[r2SCAN, harmonic] NaAu5 (P6/mmm): min ω_opt(Γ) (r2SCAN, < 0 if imaginary) = 42 cm-1, highest optical phonon frequency at the Gamma point calculated with r2SCAN without LO/TO splitting = 188 cm-1, minimum r2SCAN phonon frequency at cell-doubling zone-boundary points (negative if imaginary) = 21 cm-1, r2SCAN most negative phonon frequency (0 if no imaginary modes) = 0 cm-1, max. phonon freq. (r2SCAN) = 205 cm-1, average phonon frequency ⟨ω⟩ calculated with r2SCAN = 92 cm-1
[the study of a defect (r2SCAN, against HSE06's band edges)] orthorhombic Li3MgN3Si (Pbca), C on the N site (CN): ΔHf of the defect at EF = E_VBM + Eg/2 in its most favorable growth limit = 1.24 eV
[DFT (r2SCAN)] rhombohedral N8Ti4Zr3 (R-3m): magnetic moment = 0.0 μB per atom
[r2SCAN+rVV10] hexagonal Si3Y (P-6m2): density ρ = 3.60 g/cm^3, E_compound − E_competing phases = 136 meV atom⁻¹, cohesive energy Ec = 5.06 eV/atom, total density of states (TDOS) at EF = 0.21 per eV per atom
[DFT (r2SCAN)] CdSiN2 (Pna21), (110) surface: E_surf = 1.8 J/m2
[hybrid DFT (HSE06)] tetragonal N2SiZn (I-42d): theoretical min. direct gap = 4.77 eV
[DFT (r2SCAN)] rhombohedral CaCdHfO6Pb (R3): average volume per atom = 14 Å³/atom
[DFT (r2SCAN)] rhombohedral Ni15Pr2 (R-3m) (remark: 4f moments left out): magnetic moment = 0.4 μB per atom